crystal	space group	case	functional	remark	share of the ballistic conductance carried by surface states (over 75% of their weight within 5 Å of the surface) [%]
AlNi	Pm3̄m	unsupported (110) film with a thickness of 3.04 nm, made, 15 atomic planes, ordered array of 8.6 H adatoms per nm² on the upper surface, at 300 K, current flow in the [001] direction, resolved by projecting onto atom-centered spheres	DFT-r2SCAN	-	3
Ir	Fm3̄m	unsupported (111) film with a thickness of 4 nm, made, 18 monolayers, 300 K, transport along [101̄], projected onto atomic spheres	DFT-r2SCAN	a lower magnetic state may have been missed	0.0